crystal & space group & method & result \\
\hline
Fe9 O16 Ti3 & P-1 & r2SCAN+U shifted to the HSE06 gap & long-wavelength refractive index 2.31; high-frequency dielectric constant 5.33; n(589 nm) 2.58; long-wavelength refractive-index anisotropy 0.062; optical anisotropy Δn (589 nm) 0.110; direct optical absorption onset E$_{onset}$ at 1 μm⁻¹ 1.87 eV \\
Li2YReN4 & C2 & r2SCAN shifted to the HSE06 gap & long-wavelength refractive index 2.33; high-frequency dielectric constant 5.44; n(589 nm) 2.46; long-wavelength refractive-index anisotropy 0.074; optical anisotropy Δn (589 nm) 0.091; ν$_{d}$ 14 \\
Cu1 Ni1 Sb1 Se3 & P2$_{1}$2$_{1}$2$_{1}$ & r2SCAN shifted to the HSE06 gap & long-wavelength refractive index 4.11; high-frequency dielectric constant 16.9; n(589 nm) 4.46; long-wavelength refractive-index anisotropy 0.414; optical anisotropy Δn (589 nm) 0.837; direct optical absorption onset E$_{onset}$ at 1 μm⁻¹ 1.33 eV \\
C$_{8}$H$_{16}$Br$_{4}$S$_{4}$Sn & Cmcm & r2SCAN+rVV10 shifted to the HSE06 gap & long-wavelength refractive index 1.95; high-frequency dielectric constant 3.80; n(589 nm) 2.04; long-wavelength refractive-index anisotropy 0.146; optical anisotropy Δn (589 nm) 0.184; direct optical absorption onset E$_{onset}$ at 1 μm⁻¹ 2.55 eV \\
Cs2 P2 Pt1 & Cmcm & r2SCAN+rVV10 shifted to the HSE06 gap & long-wavelength refractive index 2.68; high-frequency dielectric constant 7.19; n(589 nm) 3.53; long-wavelength refractive-index anisotropy 0.482; optical anisotropy Δn (589 nm) 1.361; direct optical absorption onset E$_{onset}$ at 1 μm⁻¹ 1.98 eV \\
K2 O6 U1 W1 & I4/mmm & r2SCAN+U shifted to the HSE06 gap & long-wavelength refractive index 2.30; high-frequency dielectric constant 5.28; n(589 nm) 2.58; long-wavelength refractive-index anisotropy 0.149; optical anisotropy Δn (589 nm) 0.554; direct optical absorption onset E$_{onset}$ at 1 μm⁻¹ 1.44 eV \\
O6 Pd1 Pr2 Zn1 & P2$_{1}$/c & r2SCAN shifted to the HSE06 gap & long-wavelength refractive index 2.45; high-frequency dielectric constant 5.99; n(589 nm) 2.61; long-wavelength refractive-index anisotropy 0.035; optical anisotropy Δn (589 nm) 0.042; ν$_{d}$ 11 \\
Am1 F6 Li2 & P-31m & r2SCAN shifted to the HSE06 gap & long-wavelength refractive index 1.57; high-frequency dielectric constant 2.47; n(589 nm) 1.59; long-wavelength refractive-index anisotropy 0.035; optical anisotropy Δn (589 nm) 0.039; ν$_{d}$ 34 \\